Calculated properties

CF3CHCHC(CF3)O* dissociating to CF3CCHC(CF3)O* + H* on Al/Cu-terminated θ-CuAl2(101) was studied in RPBE//rev-vdW-DF2, where its apparent activation energy relative to the gas-phase reactant equals 0.50 eV.
an unsupported 8-cation-layer (011) slab cleaved from ferroelectric o-Hf0.5Zr0.5O2 (Pca21) (polar c axis, alternating Hf and Zr planes, under -3% biaxial strain, clean surfaces) was studied in PBEsol on r2SCAN+rVV10 geometries (remark: not checked against measurements), where its bulk energy change from the unstrained monoclinic (P21/c) phase to the parent crystal at the slab's strain equals 121.2 meV per cation.
A C atom (bonded to 3 H and In; one of 3 alike) of intact adsorbed InMe3 on OH/H-terminated AlN(10-10) (one OH on each top-layer Al, one H on each top-layer N) (adsorbed at a surface density of 1.08 × 10¹⁴ per cm²) was studied in r2SCAN ΔSCF on r2SCAN+rVV10 geometries (remark: its lab check passed, but had no case like this; the surface is metastable, as it has a lower form), where its C 1s core ionization energy (relative to the vacuum level of the surface with no adsorbate, calibrated using one experimental peak) equals 287.89 eV.
An interstitial Pd atom in hexagonal MoTe2 was studied in r2SCAN+rVV10, where its shortest Pd–Te bond length, q = 0 equals 2.51 angstrom.
Within r2SCAN + T-matrix and Boltzmann transport, an interstitial Fe atom in zinc-blende Ge0.5Si0.5 (ordered structure, charge state +1, 3 unpaired electrons, free-carrier scattering neglected) (remark: this method missed its lab check on dopants that give free carriers; leaves out scattering by the defect's spin or reorientation; rough, as its electronic state depends on the k-points; the real, disordered material conducts heat much less well) is found to have a critical defect density nc for a 10% loss of lattice thermal conductivity (LTC) at 300 K of 3.7e+18 cm^-3 and a critical defect density nc for a 50% loss of lattice thermal conductivity (LTC) at 300 K of 6.6e+19 cm^-3.
The reaction Ta-O + H2S → Ta-SH + H-O of one molecule with one Ta-O bond in Ta2O5 glass (scission of a representative 2.02 Å bond, with 6 O around the attacked tantalum and 2 Ta subtending 167° at the leaving oxygen) was studied in r2SCAN+rVV10 (remark: this method missed its lab check on reaction energies; a learned potential made the glass; other bonds change too; the search is unsure in glasses with a metal; the attacked bond doesn't fully break), where its ΔrE relative to the infinitely separated molecule and glass, negative if exoergic equals 0.88 eV.
An H atom (neighbours In at 2.11 Å (which has 6 O), In at 2.20 Å (5 O), In at 2.40 Å (5 O); nearest O at 2.44 and 2.61 Å) at interstitial H (charge -1; as H on metal; nearest metals In at 2.1 Å, In at 2.2 Å, In at 2.4 Å, In at 2.5 Å and In at 3.2 Å) in In2O3 in the amorphous phase was studied in LAK on r2SCAN geometries (remark: such values missed their lab check, which had only other elements; a learned potential made the glass; usually not the lowest form at this charge; includes a lasting rearrangement of the glass), where its ²H quadrupole coupling constant C_Q equals -0.020 MHz and its ηQ equals 0.20.
A surface O atom (bonded to H and 2 Al; donating an H bond to O; 0.2 Å below the adsorbate-free surface's top heavy atom) beside reacted EtOH (split into C2H5O (on Al) and H (on O)) on bare a-Al2O3 surface (adsorbed at a surface density of 0.90 × 10¹⁴ per cm²) was studied in HSE06 ΔSCF on r2SCAN+rVV10 geometries (remark: one small patch, and a learned potential made the glass; other products may be lower), where its O 1s core ionization energy (relative to the vacuum level of the surface with no adsorbate, calibrated using one experimental peak) equals 537.56 eV and its ΔBE(O 1s) vs. the substrate peak equals 0.74 eV.
Within RPBE//r2SCAN+rVV10, the etch step *InBr + Br2(g) → *InBr-Br + Br (on 1 P), where Br is shared with In (Br2 splitting its Br-Br bond; once the site has reacted with 1 Br2) on bare InP(110) (1.47 nm² cell) (remark: not checked against measurements; a higher saddle may lie on the way; a lower path may exist; the saddle covers only a later part of the step; the saddle covers only part of the step) is found to have a transition-state energy relative to the final state, ETS − EFS of 0.15 eV.
Within rev-vdW-DF2//r2SCAN+rVV10, the reaction S(g) → S(surface) on S adsorbed on clean Ir(100), coverage 13.6 nm⁻² (simulation cell with a 1.18 nm² cross-section parallel to the surface) (remark: r2SCAN+rVV10 missed its lab check; a rebuilt layer, which a real surface needn't reach) is found to have a mean reaction energy between zero coverage and this coverage of -4.38 eV.
Within rev-vdW-DF2, atomic fluorine incorporated interstitially just below the Sc-terminated (010) facet of ScSi (axes c < a < b, the most weakly bound atom of an adsorbed layer of 5.2 F atoms/nm² (3 per cell), with the others left on the surface, most stable site up to 2.15 Å deep) is found to have a lowest of the three vibrational frequencies of F (host atoms fixed) of 195 cm⁻¹, a ν_mid(F) (middle of 3 modes, fixed host) of 320 cm⁻¹ and a F vibrational frequency (highest of three modes, frozen lattice) of 384 cm⁻¹.
Within r2SCAN on HSE06 geometries, N on O's site next to a vacancy of O in hexagonal La2O3 (P-3m1) (charge 0, spin 1/2, on the O site with 6 La at a mean 2.73 Å and the O site with 4 La at a mean 2.39 Å, about Cs symmetry, nucleus: La with 7 O at 2.35 to 2.75 Å, 3.82 Å from the atom with the most spin, mean of 2 alike) is found to have an atomic spin population (Voronoi partitioning) of 0.001 electrons.
A Ta atom (bonded to 5 Cl, and to F of the surface) of intact adsorbed TaCl5 on a-HfO2 with F coverage of 6.7 nm⁻² (adsorbed at a surface density of 0.84 × 10¹⁴ per cm²) was studied in r2SCAN ΔSCF on r2SCAN+rVV10 geometries (remark: its lab check passed, but had no case like this; one small patch, and a learned potential made the glass; the surface is metastable, as it has a lower form; its calibration, in a metal, may not carry over; less sure, as electrons probably drifted into a level that the hole pulls down; less sure for a transition metal in a compound), where its Ta 4f7/2 core ionization energy (relative to the vacuum level of the surface with no adsorbate, calibrated using one experimental peak) equals 33.58 eV.
Within RPBE on r2SCAN geometries, Cd in solid solution in N3Nb4 (I4/mmm) (chemical potentials bounded by the elemental phases or spontaneous vacancy formation, competing compounds not considered) (remark: not checked against measurements) is found to have an activation energy for interstitial diffusion at equilibrium under Nb-rich conditions, referenced to the most stable site of 6.59 eV and an activation energy for interstitial diffusion at equilibrium under N-rich conditions, referenced to the most stable site of 7.96 eV.
Within DFT-r2SCAN, a Ga atom (with a share of the trapped electrons; neighbours O at 1.81, 1.92 and 1.95 Å; nearest metal Ga at 2.45 Å; 4.79 Å from the defect) at interstitial H (charge -1; as a hydroxyl; nearest metals Ga at 2.4 Å, Ga at 2.5 Å, Ga at 2.7 Å, Ga at 2.9 Å and Ga at 3.2 Å) in Ga2O3 in the amorphous phase (remark: such values missed their lab check; a learned potential made the glass; metals trap two of the electrons; includes a lasting rearrangement of the glass) is found to have a C_Q (e²qQ/h) of ⁷¹Ga of 23.8 MHz and a ηQ of 0.68.
Within HISS, a substitutional Sb impurity at the Zr site in monoclinic O2Zr (total magnetization (μB): 0 for q = +1, 1 for q = 0) (remark: one charge is never the lowest (negative U); the host also self-traps holes; such values missed their lab check) is found to have an emission FWHM at 0 K for hole capture in charge state 0 of 0.61 eV.
Cleavage through a sheet of Al on Cu sites in the (111) plane of Cu (Fm-3m) (9.04 Al per nm² or 1 per 2 primitive cells of the plane, neutral cell, cut between atomic planes 2.06 Å apart) was studied in RPBE on rescaled r2SCAN geometries (remark: the same calculation in r2SCAN missed its lab check), where its change in relaxed work of separation per Al atom (bulk-to-surface segregation energy, negative if embrittling) equals -0.14 eV and its relative change in relaxed work of separation with respect to the pure crystal equals -8.7 %.
The reaction Zn-O + H2 → Zn-H + H-O of one molecule with one Zn-O bond in Zn2SiO4 glass (site: one bond selected for low TS energy, length: 3.4 Å, attacked Zn neighbours: 3 O, leaving O neighbours: 1 Si + 1 Zn, angles to the bond at O: 107°, 120°) was studied in r2SCAN+rVV10 (remark: barely checked against measurements; a learned potential made the glass; other bonds change too; probably about 0.2 eV too low, to judge by coupled cluster on molecules; the search is unsure in glasses with a metal; reducing the cations instead may be far more favourable; the attacked bond doesn't fully break; counted from a lower form of the glass), where its saddle-point energy (isolated molecule + pristine glass taken as zero) equals 0.00 eV.
a regular Si-Si bond with added H and F near the interface of Si4O5N2 on Si(001) (1.0 Å into the Si from interface 1) was studied in DFT-r2SCAN (remark: one site in one model; not checked against measurements), where its Eb (>0 bound, free-atom H and F reference), q = +2 conserved equals 8.45 eV, its Eb (>0 bound, free-atom H and F reference), q = 0 conserved equals 7.26 eV, its binding energy (positive if bound) relative to a free H atom and a free F atom (Fermi level at the VBM of Si) equals 7.26 eV, its binding energy (positive if bound) relative to a free H atom and a free F atom (Fermi level at mid-gap of Si) equals 7.26 eV and its binding energy (positive if bound) relative to a free H atom and a free F atom (Fermi level at the CBM of Si) equals 7.26 eV.
Within PBEsol on HSE06 geometries, a substitutional Cd impurity at the Si site in 4H-CSi (P63mc) (4H polytype, charge -1, spin 1/2, on the hexagonal site of Si, about C1 symmetry, nucleus: Si with 4 C at 1.85 to 1.89 Å, 1.85 Å from the atom with the most spin) is found to have an atomic spin population (Voronoi partitioning) of 0.014 electrons.
Within DFT-r2SCAN, an O atom (neighbours Zn at 1.94 Å (which has 4 O), Ga at 2.01 Å (5 O), Zn at 2.12 Å (4 O), In at 2.33 Å (6 O); 3.14 Å from the defect) at an O vacancy (charge +2; the missing O was bonded to 2 Ga and 2 Zn; nearest metals Ga at 1.9 Å, Zn at 2.4 Å, Ga at 2.4 Å, Zn at 2.5 Å and Zn at 3.6 Å) in amorphous mixed oxide of indium, gallium and zinc in the atomic proportions 2:1:3 (remark: not checked against measurements; a learned potential made the glass; includes a lasting rearrangement of the glass; without the cell's charged background, about 0.2 eV higher per unit of positive charge; with the core hole its sign may differ) is found to have an O 1s BE shift (initial state only) vs. mean O BE of the defect-free film of 0.55 eV and an initial-state ΔBE(O 1s) vs. the same atom without the defect of 0.56 eV.
Zn on Ga's site next to Zn on Ga's site in wurtzite GaN (P63mc) (in its lowest form at each charge) was studied in DD-r2SCAN (remark: not checked against measurements), where its algebraically smallest eigenvalue of Pij, the elastic dipole tensor, in the -1 charge state with EF at the valence-band edge (positive if the crystal expands) equals -0.3 eV, its intermediate principal value of the elastic dipole tensor (positive = expansive) for charge state -1, Fermi level at the VBM equals 5.8 eV and its P_max(q = -1, EF = E_VBM), largest eigenvalue of the elastic dipole tensor (positive = expansion) equals 9.0 eV.
the metathesis reaction Nb(CH3)3Cl2 + BH3 → NbH(CH3)2Cl2 + BH2CH3 in the gas phase was studied in transition-state theory with Eckart tunneling on r2SCAN-D4//ωB97X-D3(BJ) (remark: not checked against measurements; part of the path wasn't followed, so the barrier may be higher), where its log10(k∞/cm³ molecule⁻¹ s⁻¹) at 100 °C equals -16.4, its log10(k∞/cm³ molecule⁻¹ s⁻¹) at 200 °C equals -15.6, its log10(k∞/cm³ molecule⁻¹ s⁻¹) at 300 °C equals -15.0 and its log10(k∞/cm³ molecule⁻¹ s⁻¹) at 400 °C equals -14.6.
Within DFT-HSE06, a P–P defect pair (P_{Si}–P_{Si}) in alpha-quartz O2Si (total magnetization (μB): 1 for q = +1, 0 for q = 0) (remark: one charge is never the lowest (negative U); one vibration describes it poorly; from an extrapolated curve; such barriers missed their lab check, and real ones can be far lower) is found to have a classical electron capture barrier at charge +1 from the configuration coordinate diagram of 0.41 eV.